Computed values

ordered Cd0.2Hg0.4Zn0.4Se (R3m) / DFT-r2SCAN / energy of formation -0.56 eV/atom
ZrPd8 (I4/mmm) / SevenNet-l3i5 (machine-learned potential) / energy of formation -0.42 eV/atom
ordered Hf0.8Zr0.2S1.8Te0.2 (P3m1) / r²SCAN+D3(BJ) / energy of formation -1.79 eV/atom
SrNiPdInSi (Pma2) / AM05 (remark: doubtful: it includes the strain energy of another functional's geometry) / energy of formation -0.57 eV/atom
SrZrTeO6 (P312) / DFT-r2SCAN / energy of formation -2.60 eV/atom
ordered In0.5Ga0.5Sb0.5As0.5 (Pmm2) / DFT-PBEsol / energy of formation -0.14 eV/atom
Sc6AlN7 (I4/mmm) / optB88-vdW (remark: doubtful: it includes the strain energy of another functional's geometry) / energy of formation -2.28 eV/atom
Cs2SrS2O8 (R-3m) / SevenNet-l3i5 (machine-learned potential) / energy of formation -2.02 eV/atom
Nb2V2C3 (C2/m) / MACE-MPA-0 (machine-learned potential) / energy of formation -0.59 eV/atom
TiAg2Al (Fm-3m) / DFT (LDA) / energy of formation -0.15 eV/atom
ordered SrAl0.5Ga0.5SnH (P3m1) / MACE-MPA-0 (machine-learned potential) / energy of formation -0.48 eV/atom
CoPtCuAl5 (P4mm) / RPA@PBEsol (remark: doubtful: it includes the strain energy of another functional's geometry) / energy of formation -0.40 eV/atom